First-principles data

When monoclinic (P21/c) Hf0.5Zr0.5O2 where La and Ti occupy 12.5% and 6.25% of the cation sites and compensating vacancies occupy 3.12% of the O sites (no applied stress, one SQS realization with cell contents Hf13Zr13La4Ti2O62) is calculated with LDA (remark: not checked against measurements), the shortest edge of the pseudocubic cell is 5.117 Å, the middle edge of the pseudocubic cell is 5.171 Å and the longest edge of the pseudocubic cell is 5.280 Å. We ran r2SCAN+rVV10 on Ge-doped t-Hf0.5Zr0.5O2 (P42/nmc, 9.38% Ge on cation sites) (no applied stress, one SQS realization with cell contents Zr15Hf14Ge3O64) (remark: not checked against measurements) and found that its shortest edge of the pseudocubic cell is 5.044 Å, its middle edge of the pseudocubic cell is 5.047 Å and its longest edge of the pseudocubic cell is 5.220 Å. When Al/V co-doped tetragonal HfO2 (P42/nmc) with 6.25% Al and 6.25% V on the cation sites (no applied stress, one SQS realization with cell contents Hf28Al2V2O64) is calculated with PBEsol (remark: not checked against measurements; the tetragonal cell is distorted, and is tetragonal only on average), the shortest edge of the pseudocubic cell is 5.027 Å, the middle edge of the pseudocubic cell is 5.050 Å and the longest edge of the pseudocubic cell is 5.178 Å. We ran r2SCAN on Te-doped t-ZrO2 (P42/nmc, 12.5% Te on cation sites) (no applied stress, one SQS realization with cell contents Zr28Te4O64) (remark: not checked against measurements; the tetragonal cell has distorted in this method) and found that its shortest edge of the pseudocubic cell is 5.147 Å, its middle edge of the pseudocubic cell is 5.157 Å and its longest edge of the pseudocubic cell is 5.296 Å. We ran r2SCAN on antipolar orthorhombic (Pbca) HfO2 with Sc on 18.8% of the cation sites and compensating vacancies on 4.69% of the O sites (stress-free, one quasi-random Hf26Sc6O61 cell) (remark: not checked against measurements) and found that its shortest edge of the pseudocubic cell is 5.024 Å, its middle edge of the pseudocubic cell is 5.077 Å and its longest edge of the pseudocubic cell is 5.184 Å. When Hf0.5Zr0.5O2 with the monoclinic P21/c structure and 6.25% cationic substitution by Ce (coherent with the (001) plane of the polar phase at -1% biaxial strain, in its own most stable orientation, one SQS supercell (Hf15Zr15Ce2O64)) is calculated with LDA (remark: not checked against measurements), the shortest edge of the pseudocubic cell is 4.974 Å, the middle edge of the pseudocubic cell is 5.163 Å and the longest edge of the pseudocubic cell is 5.287 Å. When monoclinic (P21/c) ZrO2 with S on 3.12% of the anion sites (fully relaxed Zr32O62S2 supercell) is calculated with r2SCAN+rVV10 (remark: not checked against measurements), the shortest edge of the pseudocubic cell is 5.143 Å, the middle edge of the pseudocubic cell is 5.244 Å and the longest edge of the pseudocubic cell is 5.288 Å. We ran PBEsol on charge-compensated Sb-doped tetragonal ZrO2 (P42/nmc) with Sb on 18.8% of cation sites and vacancies on 4.69% of O sites (no applied stress, one SQS realization with cell contents Zr26Sb6O61) (remark: not checked against measurements; the tetragonal cell is distorted, and is tetragonal only on average) and found that its shortest edge of the pseudocubic cell is 5.128 Å, its middle edge of the pseudocubic cell is 5.135 Å and its longest edge of the pseudocubic cell is 5.223 Å. When tetragonal (P42/nmc) HfO2 with Ca on 3.12% of the cation sites and compensating vacancies on 1.56% of the O sites (clamped to the polar phase's (111) plane at -1% biaxial strain, in its own lowest orientation, one quasi-random Hf31CaO63 cell) is calculated with PBEsol (remark: not checked against measurements; the tetragonal cell is distorted, and is tetragonal only on average), the shortest edge of the pseudocubic cell is 5.062 Å, the middle edge of the pseudocubic cell is 5.062 Å and the longest edge of the pseudocubic cell is 5.158 Å. When charge-compensated Ba-doped tetragonal ZrO2 (P42/nmc) with Ba on 3.12% of cation sites and vacancies on 1.56% of O sites (coherent with the (111) plane of the polar phase at -1% biaxial strain, in its own most stable orientation, one SQS supercell (Zr31BaO63)) is calculated with r2SCAN (remark: not checked against measurements), the shortest edge of the pseudocubic cell is 5.119 Å, the middle edge of the pseudocubic cell is 5.125 Å and the longest edge of the pseudocubic cell is 5.260 Å. When antipolar orthorhombic (Pbca) ZrO2 with Ge on 6.25% of the cation sites (stress-free, one quasi-random Zr30Ge2O64 cell) is calculated with r2SCAN+rVV10 (remark: not checked against measurements), the shortest edge of the pseudocubic cell is 5.025 Å, the middle edge of the pseudocubic cell is 5.067 Å and the longest edge of the pseudocubic cell is 5.228 Å. We ran PBEsol on charge-compensated Ca-doped tetragonal ZrO2 (P42/nmc) with Ca on 3.12% of cation sites and vacancies on 1.56% of O sites (coherent with the (111) plane of the polar phase at +2% biaxial strain, in its own most stable orientation, one SQS supercell (Zr31CaO63)) (remark: not checked against measurements; the tetragonal cell is distorted, and is tetragonal only on average) and found that its shortest edge of the pseudocubic cell is 5.115 Å, its middle edge of the pseudocubic cell is 5.116 Å and its longest edge of the pseudocubic cell is 5.221 Å. When charge-compensated Y-doped tetragonal HfO2 (P42/nmc) with Y on 6.25% of cation sites and vacancies on 1.56% of O sites (coherent with the (001) plane of the polar phase at +1% biaxial strain, in its own most stable orientation, one SQS supercell (Hf30Y2O63)) is calculated with LDA (remark: not checked against measurements; the tetragonal cell is distorted, and is tetragonal only on average), the shortest edge of the pseudocubic cell is 5.042 Å, the middle edge of the pseudocubic cell is 5.044 Å and the longest edge of the pseudocubic cell is 5.246 Å. We ran r2SCAN on Mg-doped antipolar orthorhombic Pbca ZrO2 with 3.12% Mg on the cation sites and 1.56% charge-compensating O vacancies on the O sites (coherent with the (111) plane of the polar phase at +2% biaxial strain, in its own most stable orientation, one SQS supercell (Zr31MgO63)) (remark: not checked against measurements) and found that its shortest edge of the pseudocubic cell is 5.100 Å, its middle edge of the pseudocubic cell is 5.141 Å and its longest edge of the pseudocubic cell is 5.319 Å. We ran r2SCAN+rVV10 on La-doped t-ZrO2 (P42/nmc, 6.25% cation substitution, 1.56% of O sites vacant for charge compensation, dopants filling successive cation planes normal to the polar-phase c axis) (fully relaxed Zr30La2O63 supercell) (remark: not checked against measurements) and found that its shortest edge of the pseudocubic cell is 5.119 Å, its middle edge of the pseudocubic cell is 5.123 Å and its longest edge of the pseudocubic cell is 5.206 Å. When tetragonal (P42/nmc) HfO2 with Y on 12.5% of the cation sites, Ge on 6.25% of the cation sites and compensating vacancies on 3.12% of the O sites (stress-free, one quasi-random Hf26Y4Ge2O62 cell) is calculated with LDA (remark: not checked against measurements; the tetragonal cell is distorted, and is tetragonal only on average), the shortest edge of the pseudocubic cell is 5.031 Å, the middle edge of the pseudocubic cell is 5.058 Å and the longest edge of the pseudocubic cell is 5.073 Å. When P42/nmc ZrO2 containing 6.25 cation% Ga, 6.25 cation% Sc and compensating vacancies on 3.12% of O sites (no applied stress, one SQS realization with cell contents Zr28Ga2Sc2O62) is calculated with PBEsol (remark: not checked against measurements), the shortest edge of the pseudocubic cell is 5.070 Å, the middle edge of the pseudocubic cell is 5.078 Å and the longest edge of the pseudocubic cell is 5.088 Å. When Y-doped antipolar orthorhombic Pbca ZrO2 with 6.25% Y on the cation sites and 1.56% charge-compensating O vacancies on the O sites (coherent with the (111) plane of the polar phase at +1% biaxial strain, in its own most stable orientation, one SQS supercell (Zr30Y2O63)) is calculated with r2SCAN (remark: not checked against measurements), the shortest edge of the pseudocubic cell is 5.090 Å, the middle edge of the pseudocubic cell is 5.147 Å and the longest edge of the pseudocubic cell is 5.300 Å. We ran r2SCAN on antipolar Pbca HfO2 co-doped with 6.25% Nb on the cation sublattice and 3.12% N on the anion sublattice (no applied stress, one SQS realization with cell contents Hf30Nb2O62N2) (remark: not checked against measurements) and found that its shortest edge of the pseudocubic cell is 4.999 Å, its middle edge of the pseudocubic cell is 5.059 Å and its longest edge of the pseudocubic cell is 5.226 Å. When charge-compensated Sr-doped tetragonal ZrO2 (P42/nmc) with Sr on 3.12% of cation sites and vacancies on 1.56% of O sites (coherent with the (001) plane of the polar phase at -1% biaxial strain, in its own most stable orientation, one SQS supercell (Zr31SrO63)) is calculated with r2SCAN+rVV10 (remark: not checked against measurements), the shortest edge of the pseudocubic cell is 5.015 Å, the middle edge of the pseudocubic cell is 5.120 Å and the longest edge of the pseudocubic cell is 5.229 Å. When polar orthorhombic (Pca21) HfO2 with Si on 6.25% of the cation sites (clamped to the polar phase's (111) plane at +1% biaxial strain, in its own lowest orientation, one quasi-random Hf30Si2O64 cell) is calculated with r2SCAN (remark: not checked against measurements), the shortest edge of the pseudocubic cell is 5.014 Å, the middle edge of the pseudocubic cell is 5.036 Å and the longest edge of the pseudocubic cell is 5.331 Å. When tetragonal (P42/nmc) Hf0.5Zr0.5O2 with Ca on 3.12% of the cation sites and compensating vacancies on 1.56% of the O sites (clamped to the polar phase's (001) plane at -2% biaxial strain, in its own lowest orientation, one quasi-random Zr16Hf15CaO63 cell) is calculated with LDA (remark: not checked against measurements), the shortest edge of the pseudocubic cell is 4.901 Å, the middle edge of the pseudocubic cell is 5.095 Å and the longest edge of the pseudocubic cell is 5.120 Å. We ran HSE06 on Mg-Ta co-doped m-ZrO2 (P21/c), 3.12 cat% Mg and 6.25 cat% Ta (no applied stress, one SQS realization with cell contents Zr29Ta2MgO64) (remark: not checked against measurements) and found that its shortest edge of the pseudocubic cell is 5.134 Å, its middle edge of the pseudocubic cell is 5.181 Å and its longest edge of the pseudocubic cell is 5.314 Å. When monoclinic P21/c Hf0.5Zr0.5O2 with 3.12% cation-site Zn doping and 1.56% of O sites vacant for charge compensation (coherent with the (001) plane of the polar phase at 0% biaxial strain, in its own most stable orientation, one SQS supercell (Zr16Hf15ZnO63)) is calculated with LDA (remark: not checked against measurements), the shortest edge of the pseudocubic cell is 4.995 Å, the middle edge of the pseudocubic cell is 5.190 Å and the longest edge of the pseudocubic cell is 5.227 Å.